Computed values

| Crystal | Symmetry | Theory | Result |
|---|---|---|---|
| WCo$_{2}$Pt | I$\bar{4}$m2 | DFT (r2SCAN) | unscreened plasma energy of free electrons 3.75 eV; least unscreened plasma energy over polarisations 3.10 eV; sunlight absorbed by an opaque piece 41 %; daylight through a 10 nm film 13 %; width of hyperbolic range 0.00 eV; mean interband ε2 from 800 to 2500 nm 41 |
| LiSrLaTeO$_{6}$ | F$\bar{4}$3m | r2SCAN + spin-orbit coupling | valence split off energy 0.018 eV; valence spin splitting 0.00 meV; conduction spin splitting 0.00 meV |
| C$_{7}$H$_{13}$NO$_{4}$ | Pc | r2SCAN+rVV10 | mean Bader basin volume (C) 7.0 Å³; mean Bader basin volume (H) 5.7 Å³; mean Bader basin volume (O) 14.5 Å³; mean Bader basin volume (N) 13.9 Å³ |
| Ca$_{5}$Cr$_{3}$O$_{12}$Cl | P6$_{3}$ | r2SCAN+U | volume 14.3 Å³/atom |
| ScZr$_{6}$Zn | Amm2 | DFT (r2SCAN) | colour CIELAB (L*) 81; colour CIELAB (a*) 1; colour CIELAB (b*) 1; colour CIELAB (C*) 2 |
| Li2CdMnF6 | R3 | r2SCAN+U shifted to the HSE06 gap | refractive index at 589 nm (across c) 1.51; refractive index at 589 nm (along c) 1.50 |
| Mg$_{4}$Au$_{3}$Ga | P4/mmm | DFT (r2SCAN) | states at the Fermi level 0.29 per eV per atom |
| (NH4)2CuBr4·2H2O | P42/mnm | hybrid DFT (HSE06) | computed least direct gap 3.07 eV |